ScCo3Al2 (P4/mmm); LDA; density of states within about 0.2 eV of the Fermi level: 0.530 states/eV per atom
monoclinic Ti2TaAl3 (P2/m); MS1; density of states within about 0.2 eV of the Fermi level: 0.626 states/eV per atom